DFT results

NpCu6Si2 (P4/mmm) was studied in r²SCAN (remark: the magnetic order is undecided), where its highest magnetic moment on any atom equals 3.64 μB.
Fe2TiSb (Fm-3m) was studied in r²SCAN, where its highest magnetic moment on any atom equals 1.72 μB, its magnetic polarization J equals 0.00 T and its absolute value of the spin polarization at EF equals 0.0 %.